DFT results

In26BN27 (space group F-43m) was studied in r2SCANh, where its density equals 6.92 g/cm³ and its energy above competing phases equals 82 meV/atom.

Within r2SCAN meta-GGA, As4FeRh (space group #10) is found to have a magnetic moment of 0.00 μB/atom.

Within r2SCAN meta-GGA, Zr4AlN2 (space group Cmcm) (face: (1 1 0)) is found to have a surface energy of the lowest termination of (110) of 1.91 J/m².

Within an optimally tuned hybrid (PBE-based), AlBCu2S4 (space group #82) is found to have a tuned share of exact exchange at short range of 24.4 % and a spread of the Wannier function that it's tuned on of 3.82 Å².

thortveitite-type In2O7Si2 was studied in r2SCAN meta-GGA, where its binding energy of a hydrogen-like donor equals 94.7 meV, its orbital radius of a hydrogen-like donor equals 9.0 Å and its static permittivity that screens a point charge equals 8.6.

In the lab, AlN (P63mc) shows a formation enthalpy of -318 kJ/mol (298.15 K). Within r2SCAN meta-GGA, wurtzite AlN (space group P63mc) (no spin) is found to have a formation energy of -1.63 eV/atom.

CaCu5 (space group #191) was studied in r2SCAN meta-GGA, where its bulk modulus equals 104 GPa.

Measurements on O3SrZr (Pnma) find a density of 5.48 g/cm³. O3SrZr (space group #63) was studied in HSE06 hybrid DFT, where its calculated least direct gap equals 5.12 eV, its calculated band gap with spin-orbit coupling equals 5.11 eV, its density equals 5.45 g/cm³ and its energy above competing phases equals 7 meV/atom.

Within r2SCAN meta-GGA, Heusler Co2GaTa is found to have an energy of the cheapest swap of two unlike atoms of 2.09 eV.

When Be3Ta (R-3m) is measured, the density is 8.345 g/cm³ (X-ray density). Within DFT-LDA, Be3Ta (space group #166) is found to have a density of 8.68 g/cm³, an energy above competing phases of -41 meV/atom and a states at Fermi level of 0.25 per eV per atom.

Experiment gives AlHO2 (Pnma) a density of 3.44 g/cm³ (diaspore, single crystal). Within r2SCAN+rVV10, diaspore (AlHO2) (space group #62) is found to have a density of 3.41 g/cm³, an energy above competing phases of -22 meV/atom and a cohesive energy of 5.49 eV/atom.

Within r2SCAN meta-GGA, a (130)-oriented Ge2Ni3Ru surface (space group #26) (no spin) is found to have a work function of 4.83 eV.

LiGdTe2 (space group R-3m) was studied in r2SCAN+rVV10, where its calculated band gap equals 1.24 eV.

Within r2SCAN meta-GGA, GaGeHf2 (space group #11) is found to have a formation energy of -0.71 eV/atom.

Ba3Ge2B6O16 (space group P-1) was studied in r2SCAN, with faces that a learned potential relaxed and DFT didn't, where its formation energy of a 5 nm particle, from slabs that a learned potential relaxed and DFT didn't equals -2.602 eV per atom.

a (20-23)-oriented CaIn2 surface (space group #194) was studied in r2SCAN+rVV10, where its work function equals 3.78 eV.